DFT-PBEsol gives Sc2GaAl3 (Pmm2) a lowest zone-center optical phonon frequency (negative if imaginary) of 89.48 cm^-1, a total EPC strength λ of 0.253 and a conduction-electron mean free path at 300 K of 10.65 nm.
HLE17 gives RbLiHgTe2 (Cmme, orthorhombic) a CBM effective mass of 0.45 m_0.